We ran r2SCAN ΔSCF on r2SCAN+rVV10 geometries on an N atom (bonded to 2 C and Sn; N-C 1.44 to 1.45 Å, N-Sn 2.03 Å; one of 2 alike) of intact adsorbed Sn(NMe2)4 on bare TiN(100) (coverage 0.86 per nm²) (remark: its lab check passed, but had no case like this; at best metastable, as a reacted form is lower) and found that its initial-state N 1s chemical shift referenced to the substrate signal is 1.15 eV.

When an N atom (bonded to 3 Si at 1.77 to 1.81 Å; 4.6 Å from the defect's centre; 5.2 Å into the amorphous Si3N4 from the other interface) at an N vacancy (charge 0; spin moment 1 μB; 6.2 Å into the amorphous Si3N4 from the interface) in a stack of SiO2 with an underlying Si3N4 layer is calculated with PBEsol ΔSCF on HSE06 geometries (remark: atoms' shifts narrowly missed their lab check; one small model of the interface), the initial-state N 1s CLS vs. the mean line of the defect-free a-Si3N4 interior is 0.70 eV and the N 1s final-state shift, referenced to the mean peak position in the interior of the pristine amorphous Si3N4 is -0.24 eV.

When an N atom (in C4H12N2Ti; bonded to 2 C and Ti; one of 2 alike) of the adsorbed product of the step Ti(NMe2)3* → Ti(NMe2)2* + NMe2* (earlier: Ti(NMe2)4 dissociates at its bond to NMe2) on clean Cu(111) (at a coverage of 1.14/nm²) is calculated with r2SCAN ΔSCF on r2SCAN+rVV10 geometries (remark: not checked against measurements; the product may have lower forms), the initial-state part of the N 1s shift (relative to N bonded to 2 C and Ti in gaseous Ti(NMe2)4, after adding the adsorbate-free surface's work function) is 2.18 eV.